formula & space group & case & functional & result \\
\hline
BaMo3Te3 & P63/m & - & r2SCAN+rVV10 & absorption of a small sphere in water (400 to 700 nm) 7.0 μm²/μm³; absorption of a small sphere in water (700 to 1350 nm) 3.8 μm²/μm³ \\
Rb4B9Se9 & P-1 & - & r²SCAN & mean Bader charge (Rb) 0.84 e; mean Bader charge (B) 0.48 e; mean Bader charge (Se) -0.85 e \\
CaCoTa2N4 & Cmcm & - & r²SCAN & resistivity times mean free path along worst axis 960 ×10⁻¹⁶ Ω m² \\
InGa2Se4 & P-42m & - & r2SCAN+rVV10 & field gradient Vzz (In) -2.31 ×10²¹ V/m²; field gradient's asymmetry (In) 0.00; quadrupole coupling size (In) 43.1 MHz; highest NQR line (In) 7.18 MHz; field gradient Vzz (Ga) -0.91 ×10²¹ V/m²; field gradient's asymmetry (Ga) 0.62 \\
NiAgAu & P4/nmm & - & r²SCAN & sizes of spin moments (with spin-orbit coupling, Ni) 0.75 μB; net spin moment (with spin-orbit coupling) 0.71 μB per formula unit \\
RbCuAuCl6 & P1 & - & r2SCAN+U+rVV10 & formation energy -0.91 eV/atom \\
ZrOTe & P4/nmm & - & r2SCAN+rVV10 & shear modulus 37.5 GPa; Young's modulus 92.1 GPa; Poisson ratio 0.23; density 6.53 g/cm³; hydrostatic bulk modulus 38.7 GPa; universal anisotropy index 3.8 \\
YBi(BO3)2 & R-3 & - & HSE & theoretical band gap 5.16 eV \\
TbTmO2(OH)2 & Pm & - & r²SCAN & electron density of states mass 0.47 m_e; effective density of conduction states at 300 K 8.1e+18 per cm³; distance to the next conduction band 0.58 eV; hole mass 1.6 m_e; hole density of states mass 2.3 m_e; effective density of valence states at 300 K 9e+19 per cm³ \\
ReSbOF10 & Cmmm & - & r2SCAN+rVV10 & quadrupole coupling size (Sb) 185 MHz; highest NQR line (Sb) 55.5 MHz; field gradient Vzz (O) -5.28 ×10²¹ V/m²; field gradient's asymmetry (O) 0.01; quadrupole coupling size (O) 3.27 MHz; highest NQR line (O) 0.980 MHz \\
Th3PuO8 & R-3m & - & r²SCAN & magnetisation 0.27 T \\
Co2PtSb6 & P-31m & 121Sb Mössbauer parameters & r²SCAN & isomer shift against InSb (Sb) -0.59 mm/s; quadrupole coupling (Sb) -9.30 mm/s; field gradient Vzz (Sb) 21.2 ×10²¹ V/m²; field gradient's asymmetry (Sb) 0.52 \\